germanium (Ge) in #227, ordered substitutional alloy with Sn occupying 1/8 of the Ge sites, cell formula Ge7Sn, SG P-43m, charge 0, shear plane (111), shear direction [11-2], other σij = 0 | HSE06 on r2SCAN geometries (remark: not checked against measurements; a rough estimate, from a coarse k-mesh; earlier instabilities weren't tested) | ideal shear strength (estimated at r2SCAN's peak strain) 5.86 GPa
indium monophosphide (InP) in #216, ordered substitutional alloy with Ge occupying 1/8 of the In sites, cell formula In7GeP8, SG F-43m, charge 0, shear plane (111), shear direction [11-2], other σij = 0 | HSE06 on r2SCAN geometries (remark: not checked against measurements; earlier instabilities weren't tested) | ideal shear strength (estimated at r2SCAN's peak strain) 4.16 GPa